Compound, Space group, Case, Method, Remark, Result, experiment
In2SnO5, Cmcm, "(001) surface, 5.2 Å film", HSE06, -, ionization energy 6.37 eV, -
LaGa3, C2/m, -, HSE06, doubtful: it includes the strain energy of another functional's geometry, ΔEf -0.69 eV atom⁻¹, -
Mn5FeCo6, Cmmm, -, r2SCAN+rVV10, -, net spin moment 2.10 μB per atom, -
CdBr2, R-3m, "sheet, 1 layer", LDA, -, hole effective mass (harmonic mean over directions) 0.736 m0, -
Ti-Mo-Al compound TiMo₂Al₈, Cm, "substitutional Cr on the Mo site (next to 12 Al), site fraction 1/10", PBEsol, -, density of electronic states g(E) within roughly 0.4 eV on either side of the Fermi level 0.477 states/eV per atom, -
AuBaSbTe₃, P2₁/m, "substitutional Bi on the Te site (next to 1 Au and 2 Sb), site fraction 1/12", r²SCAN, "doubtful: the cells may differ in a second way, such as a distortion that only some of them made, so their differences needn't come from the stated change", c-axis length 10.27 Å; average distance from the dopant site to its 3 nearest neighbors 2.927 Å; volume change per atom 3.363 %, -
Y-Zr-Ru compound YZr₄Ru₅, P4/mmm, -, HSE06, -, computed band gap 0.00 eV, -
chalcopyrite ZnSnAs2, I-42d, "Si substituting for Zn, 1 in 10", HSE06, -, computed width of the largest electronic gap close to EF 0.453 eV; computed gap between the highest occupied and lowest unoccupied levels 0.000 eV, undoped ZnSnAs2 (I-42d): band gap 0.73 eV
ZrAuIn, F-43m, "(110) surface, 20.4 Å film", PET-MAD-S 1.6 (machine-learned potential), -, γ_surf 1.60 J m⁻², -
TiNb2WAl12, Cmm2, "neutral C interstitial, 48-atom cell", optB88-vdW, -, density of electronic states g(E) within roughly 0.4 eV on either side of the Fermi level 0.227 states/eV per atom, -
δ-Al₃Pd₂, -, "substitutional As on the Al site (11-fold site), site fraction 1/27", HSEsol, -, density of electronic states g(E) within roughly 0.4 eV on either side of the Fermi level 0.201 states/eV per atom, -
ordered Ta₀.₈Nb₀.₂Ir, P4/mmm, "substitutional Ti on the Ta site (site 2 of 2), site fraction 1/16", r2SCAN+SOC, doubtful: it includes the strain energy of another functional's geometry, substitution energy E_sub -0.41 eV, -
scandium hafnium nitride Sc₂Hf₂N₃, C2/m, "(001)-oriented surface, 10.8 Å thick film", HISS, -, density of electronic states g(E) within roughly 0.2 eV on either side of the Fermi level 0.311 states/eV per atom, -
Ca-Rh-Zn compound Ca₂Rh₃Zn, R-3m, "neutral Zn-on-Rh antisite defect, 24-atom simulation cell", r²SCAN, -, average nearest-neighbor outward relaxation at the defect site 0.015 Å; largest host-atom relaxation distance 0.082 Å, -
Pd-Ni compound PdNi₃, R-3m, "(10-10)-oriented surface, 5.9 Å thick film", SOGGA, -, density of electronic states g(E) within roughly 0.2 eV on either side of the Fermi level 1.728 states/eV per atom; spin polarisation near the Fermi level -74.80 %; highest spin moment of any atom 0.827 Bohr magnetons, -
Y-Zn compound YZn₃, Pnma, "(001)-oriented surface, 5.0 Å thick film", r²SCAN, -, computed band gap 0.00 eV, -
MoRhCo2, P3m1, "(11-20) surface, 5.3 Å film", r²SCAN, -, mean nearest-neighbor separation 2.447 Å; film thickness t from the outermost nuclear positions 4.034 Å; shortest interatomic distance 2.350 Å, -
Rh-Ni compound Rh₃Ni, I4/mmm, "(100)-oriented surface, 5.6 Å thick film", r²SCAN, doubtful, WF 4.90 eV, -
V-Cr-Fe compound VCr₂Fe₆, Immm, -, MACE-MPA-0 (machine-learned potential), -, cell volume per atom 11.9 Å3/atom, -
Pd-Cu-Sn compound PdCuSn₄, Fmmm, "neutral Pd vacancy defect, 24-atom simulation cell", r2SCAN+SOC, -, density of electronic states g(E) within roughly 0.4 eV on either side of the Fermi level 0.401 states/eV per atom, -
Hf3Se4Te2, C2/m, "sheet, 1 layer", optB88-vdW, -, electron affinity χ 4.99 eV, -
TaRu2Fe, Fm-3m, "(110) surface, 6.5 Å film", PBEsol+DMFT, -, largest screened d-shell local moment in the paramagnetic phase 2.724 Bohr magnetons; largest instantaneous d-shell magnetic moment 2.919 Bohr magnetons, -
PdAuIn4, P4/mmm, "(101) surface, 11.1 Å film", HISS, -, density of electronic states g(E) within roughly 0.2 eV on either side of the Fermi level 0.399 states/eV per atom, -
Mg-Au-Cu compound MgAu₃Cu, C2/c, "substitutional Pb on the Mg site, site fraction 1/6", r2SCAN+rVV10, doubtful: it includes the strain energy of another functional's geometry, substitution energy E_sub 1.80 eV, -
Ca-Cu-Ga compound Ca₃Cu₂Ga₉, Immm, "substitutional Si on the Ga site (6-fold site), x_Si = 11.1%", r2SCAN+SOC, -, density of electronic states g(E) within roughly 0.4 eV on either side of the Fermi level 0.291 states/eV per atom, -
Sn2GeSeTe2, P3m1, "neutral Sn-on-Te antisite (site 3 of 4), 48-atom cell, from the pure elements", LDA, doubtful: it includes the strain energy of another functional's geometry, E_f 1.53 eV, -
Bi₂Ca₂SrBaS, Fmm2, -, HSE06, -, calculated density 5.081 g/cm^3; mean nearest-neighbor separation 3.009 Å; average nearest-neighbor distance for strontium atoms 2.989 Å; average nearest-neighbor distance for barium atoms 3.193 Å, -
titanium monotelluride (TiTe), I4₁md, "neutral interstitial Te, in the tellurium-rich limit, using a cell of 36 atoms", PET-OMAD-S+D3(BJ) (machine-learned potential), -, E_f 6.00 eV, -
sodium strontium arsenide NaSrAs, F-43m, "neutral interstitial Li atom, 24-atom simulation cell", DD-RSH-CAM, -, computed width of the largest electronic gap close to EF 1.560 eV; computed gap between the highest occupied and lowest unoccupied levels 0.000 eV, -
Fe-Co compound FeCo₇, Fm-3m, "neutral Fe vacancy defect, in the iron-rich limit, using a cell of 32 atoms", PET-OMat-S (machine-learned potential), -, E_f 1.98 eV, -
WFePt2, P4/mmm, "(110) surface, 5.8 Å film", r²SCAN, -, net spin moment 0.82 μB per atom, -
TiCrCl6, -, sheet, PBEsol, -, net spin moment 0.50 μB per atom, -